Calculated properties

Calculations on Ba5Pd2Zn5 [C2/m] with r²SCAN yield a mean Bader charge on barium atoms of 1.12 e, a mean Bader charge on palladium atoms of -1.13 e and a mean Bader charge on zinc atoms of -0.67 e.
Calculations on Na4MgNp3N8 [R-3m] with r²SCAN yield a mean Bader charge on sodium atoms of 0.84 e, a mean Bader charge on magnesium atoms of 1.73 e, a mean Bader charge on neptunium atoms of 2.30 e and a mean Bader charge on nitrogen atoms of -1.50 e.
With r²SCAN, we obtain for Sc2Ga3Sn3 [Pmmm] a mean Bader charge on scandium atoms of 1.45 e, a mean Bader charge on gallium atoms of -0.46 e and a mean Bader charge on tin atoms of -0.50 e.
Calculations on LaCrSnO6 [P-31c] with r²SCAN+U yield a mean Bader charge on lanthanum atoms of 2.30 e, a mean Bader charge on chromium atoms of 2.23 e, a mean Bader charge on tin atoms of 2.57 e and a mean Bader charge on oxygen atoms of -1.18 e.
With r²SCAN, we obtain for La2Ag3Au4 [Fmmm] a mean Bader charge on lanthanum atoms of 1.62 e, a mean Bader charge on silver atoms of -0.17 e and a mean Bader charge on gold atoms of -0.68 e.
Calculations on C8N4S3 [P21/c] with r²SCAN+rVV10 yield a mean Bader charge on carbon atoms of 0.42 e, a mean Bader charge on nitrogen atoms of -1.24 e and a mean Bader charge on sulfur atoms of 0.54 e.
Calculations on La3Pd2Au [R-3c] with r²SCAN yield a mean Bader charge on lanthanum atoms of 1.44 e, a mean Bader charge on palladium atoms of -1.48 e and a mean Bader charge on gold atoms of -1.35 e.
With r²SCAN+U, we obtain for AcMoO4 [I41/a] a mean Bader charge on actinium atoms of 2.38 e, a mean Bader charge on molybdenum atoms of 2.52 e and a mean Bader charge on oxygen atoms of -1.23 e.
Calculations on Zr4IrAg [P4/mmm] with r²SCAN yield a mean Bader charge on zirconium atoms of 0.78 e, a mean Bader charge on iridium atoms of -1.95 e and a mean Bader charge on silver atoms of -1.17 e.
Calculations on Sc6Zn5Ga [Cmmm] with r²SCAN yield a mean Bader charge on scandium atoms of 1.44 e, a mean Bader charge on zinc atoms of -1.39 e and a mean Bader charge on gallium atoms of -1.69 e.
Calculations on Y2HfZrAs4 [P2/m] with r²SCAN yield a mean Bader charge on yttrium atoms of 1.75 e, a mean Bader charge on hafnium atoms of 1.80 e, a mean Bader charge on zirconium atoms of 1.73 e and a mean Bader charge on arsenic atoms of -1.76 e.
Calculations on Sr7O(BO3)4 [C2/c] with r²SCAN yield a mean Bader charge on strontium atoms of 1.62 e, a mean Bader charge on boron atoms of 2.37 e and a mean Bader charge on oxygen atoms of -1.60 e.
With r²SCAN, we obtain for VNi7As2 [I4/mmm] a mean Bader charge on vanadium atoms of 1.16 e, a mean Bader charge on nickel atoms of -0.10 e and a mean Bader charge on arsenic atoms of -0.24 e.
Calculations on Ti4PdZn3 [Pmma] with r²SCAN yield a mean Bader charge on titanium atoms of 1.06 e, a mean Bader charge on palladium atoms of -1.62 e and a mean Bader charge on zinc atoms of -0.87 e.
With r²SCAN+rVV10, we obtain for SrBi [P4/mmm] a mean Bader charge on strontium atoms of 1.35 e and a mean Bader charge on bismuth atoms of -1.35 e.
With r²SCAN+rVV10, we obtain for Ba2CaPo3 [P-3m1] a mean Bader charge on barium atoms of 1.37 e, a mean Bader charge on calcium atoms of 1.47 e and a mean Bader charge on polonium atoms of -1.40 e.
Calculations on Sm4MgRh [F-43m] with r²SCAN yield a mean Bader charge on samarium atoms of 0.74 e, a mean Bader charge on magnesium atoms of -0.65 e and a mean Bader charge on rhodium atoms of -2.19 e.
With r²SCAN+rVV10, we obtain for TaRh2Te6 [C2/m] a mean Bader charge on rhodium atoms of -0.18 e, a mean Bader charge on tantalum atoms of 1.29 e and a mean Bader charge on tellurium atoms of -0.16 e.
With r²SCAN+U+rVV10, we obtain for FeSn2O2Cl2 [C2/m] a mean Bader charge on iron atoms of 1.39 e, a mean Bader charge on tin atoms of 1.39 e, a mean Bader charge on oxygen atoms of -1.34 e and a mean Bader charge on chlorine atoms of -0.74 e.
Calculations on Ti6SnBi [Pm-3] with r²SCAN yield a mean Bader charge on titanium atoms of 0.57 e, a mean Bader charge on tin atoms of -1.77 e and a mean Bader charge on bismuth atoms of -1.63 e.
With r²SCAN, we obtain for Na3TlF7 [Cm] a mean Bader charge on sodium atoms of 0.91 e, a mean Bader charge on thallium atoms of 1.94 e and a mean Bader charge on fluorine atoms of -0.67 e.
Calculations on WSb2O6 [P-1] with r²SCAN yield a mean Bader charge on tungsten atoms of 3.14 e, a mean Bader charge on antimony atoms of 2.03 e and a mean Bader charge on oxygen atoms of -1.20 e.
With r²SCAN+rVV10, we obtain for CsVH2Br8 [P-1] a mean Bader charge on cesium atoms of 0.86 e, a mean Bader charge on vanadium atoms of 1.78 e, a mean Bader charge on hydrogen atoms of 0.22 e and a mean Bader charge on bromine atoms of -0.38 e.
With r²SCAN+rVV10, we obtain for Tl4MgU3Te8 [R-3m] a mean Bader charge on thallium atoms of 0.48 e, a mean Bader charge on magnesium atoms of 1.64 e, a mean Bader charge on uranium atoms of 1.70 e and a mean Bader charge on tellurium atoms of -1.08 e.
Calculations on W3Al [Pm-3n] with r²SCAN yield a mean Bader charge on tungsten atoms of -0.57 e and a mean Bader charge on aluminum atoms of 1.70 e.
With r²SCAN, we obtain for Sc2MoRh9 [P4/mmm] a mean Bader charge on scandium atoms of 1.60 e, a mean Bader charge on molybdenum atoms of 1.07 e and a mean Bader charge on rhodium atoms of -0.47 e.
With r²SCAN, we obtain for KBaGdMo3O12 [C2] a mean Bader charge on potassium atoms of 0.88 e, a mean Bader charge on barium atoms of 1.70 e, a mean Bader charge on gadolinium atoms of 2.28 e, a mean Bader charge on molybdenum atoms of 2.74 e and a mean Bader charge on oxygen atoms of -1.09 e.
With r²SCAN, we obtain for Na3MnTi2Se6 [P-1] a mean Bader charge on sodium atoms of 0.85 e, a mean Bader charge on manganese atoms of 1.20 e, a mean Bader charge on titanium atoms of 1.71 e and a mean Bader charge on selenium atoms of -1.20 e.
With r²SCAN+U+rVV10, we obtain for Rb2VCl5 [Fmm2] a mean Bader charge on rubidium atoms of 0.88 e, a mean Bader charge on vanadium atoms of 1.73 e and a mean Bader charge on chlorine atoms of -0.70 e.
With r²SCAN+rVV10, we obtain for C20H16Cl6N4O4 [P-1] a mean Bader charge on carbon atoms of 0.38 e, a mean Bader charge on hydrogen atoms of 0.19 e, a mean Bader charge on oxygen atoms of -1.21 e, a mean Bader charge on nitrogen atoms of -1.08 e and a mean Bader charge on chlorine atoms of -0.26 e.
Calculations on Mg3Ir [P63cm] with r²SCAN yield a mean Bader charge on magnesium atoms of 1.49 e and a mean Bader charge on iridium atoms of -4.47 e.
With r²SCAN, we obtain for Ca3LaSi8 [P-4m2] a mean Bader charge on calcium atoms of 1.37 e, a mean Bader charge on lanthanum atoms of 1.42 e and a mean Bader charge on silicon atoms of -0.69 e.